First-principles data

C22H40N2O4 (space group P-1) by r²SCAN → r2SCAN gap without the coupling 3.46 eV
Mg2HfTiRh4 (space group P4/mmm) by r²SCAN → nearest neighbours (Mg–Rh) 2.67 Å, nearest neighbours (Ti–Rh) 2.67 Å, nearest neighbours (Hf–Rh) 2.73 Å
Mg2Ag2Ga (space group Cmc2_1) by r²SCAN → resistivity times mean free path along worst axis 21.9 ×10⁻¹⁶ Ω m²
K2WSe4 (space group Pnma) by r2SCAN+rVV10 → field gradient Vzz (W) 3.94 ×10²¹ V/m², field gradient's asymmetry (W) 0.27
Ba4PtTi2O10 (space group Cmce) by r²SCAN → shear modulus 48.7 GPa, Young's modulus 126 GPa, Poisson ratio 0.29, density 6.52 g/cm³, hydrostatic bulk modulus 102 GPa, universal anisotropy index 0.12
hexagonal NiTe by r²SCAN → reflectance (450 nm) 42 %, reflectance (550 nm) 56 %, reflectance (633 nm) 67 %, reflectance (650 nm) 68 %
TiCo4Ga3 (space group I4/mmm) by r²SCAN → bulk modulus 178 GPa
Li4Ge3SiO10 (space group P1) by r²SCAN → bulk modulus 62 GPa
FrI2F (space group P4/mmm) by r2SCAN+rVV10 → mean Bader charge (Fr) 0.88 e, mean Bader charge (I) -0.04 e, mean Bader charge (F) -0.81 e
Cs3Au2O4 (space group C2) by r²SCAN → distance to the next valence band 0.02 eV
TlPuS2 (space group R-3m) by r2SCAN+rVV10 → hole mass (in the ab plane) 0.52 m_e
Rb2SrOs2O7 (space group I4/mmm) by r²SCAN → mean Bader charge (Rb) 0.85 e, mean Bader charge (Sr) 1.65 e, mean Bader charge (Os) 2.33 e, mean Bader charge (O) -1.14 e